Calculations on the reaction Si(nPr)(OMe)3 → Si(nPr)(OMe)2* + OMe* (opening one of the surface's Si-Si bonds; Si(nPr)(OMe)3 = trimethoxy(propyl)silane) on Si(100)-(2×1):H with one H per dimer atom (surface cell area 1.18 nm², p = 10 Pa) with transition-state theory on rev-vdW-DF2//r2SCAN+rVV10 (remark: this method missed its lab check on sticking probabilities; with estimated vibrations) yield a log10 of the rate constant of the reaction from the adsorbed state in s⁻¹ (250 °C) of -6.4.
With transition-state theory on optB88-vdW//r2SCAN+rVV10, we obtain for the reaction HfCp(NMe2)3 → Hf(C5H5)(NMe2)2* + NMe2* (HfCp(NMe2)3 = (cyclopentadienyl)tris(dimethylamido)hafnium) at a full inhibitor layer of (dimethylamino)trimethylsilane (bound by SiMe3(NMe2) → SiC5H14N* + ½ H2; 2.0 per nm²) on bare W(110) (1.48 nm² cell, gas at 10 Pa) (remark: not checked against measurements; from a constrained structure, not a true saddle; the inhibitors move aside, over an unknown barrier; with estimated vibrations) a log10 of the rate constant of the reaction from the adsorbed state in s⁻¹ (250 °C) of -18.7.
With transition-state theory on optB88-vdW//r2SCAN+rVV10, we obtain for the reaction O-[C8H11O2Si]* + HfCp(NMe2)3 → O-Hf(C5H5)(NMe2)2* + [C8H11O2Si]NMe2 (HfCp(NMe2)3 = (cyclopentadienyl)tris(dimethylamido)hafnium) at a full inhibitor layer of trimethoxy(phenyl)silane (bound by SiPh(OMe)3 + H* → SiC8H11O2* + CH4O; 2.1 per nm²), less one molecule per cell, on a-SiO2 with an OH site density of 4.1 sites/nm² (surface cell area 1.45 nm², p = 10 Pa) (remark: not checked against measurements; an unconfirmed saddle; one patch of a glass that a learned potential made; the reference layer relaxed to a lower form; the slab has a lower form; with estimated vibrations) a log10 of the rate constant of the reaction from the adsorbed state in s⁻¹ (250 °C) of -6.1.
Calculations on the reaction O-H* + MoO2Cl2 → O-MoO2Cl* + HCl at a full inhibitor layer of methanethiol (bound by MeSH + OH* → CH3S* + H2O; 4.5 per nm²) on a-Al2O3 with an OH site density of 7.2 sites/nm² (surface cell area 1.11 nm², p = 10 Pa) with transition-state theory on HSE06-D3(BJ)//r2SCAN+rVV10 (remark: not checked against measurements; one patch of a glass that a learned potential made; the slab has a lower form; with estimated vibrations) yield a log10 of the rate constant of the reaction from the adsorbed state in s⁻¹ (400 °C) of 1.0.